Computed values

r2SCAN+rVV10 predicts that the etch step *GaF + *NH + HF(g) + HF(g) → *GaF-F + *NH-H + HF(g) (HF splitting its H-F bond over GaF and NH, with a second HF as the proton's relay) on GaN(10-10), with one F on each top Ga and one H on each top N (0.99 nm² cell) (remark: not checked against measurements; a higher saddle may lie on the way; a lower path may exist; the saddle covers only a later part of the step) has an activation energy from the adsorbed state of 2.15 eV and a relative TS energy (separated reactants = 0) of 0.90 eV.